First-principles data

Crystal  Symmetry  System  Method  Result  experimental value
niobia  Cmmm  -  HSE06  calculated E$_{gap}$ 2.8 eV  Nb2O5 (phase not stated): band gap 3.4 eV (approximate)
Mg1 O6 Sn5  P4mm  (001) biaxial strain, ε = +2.4%  PBE+D3(BJ)  m$_e$* 0.34 m0  -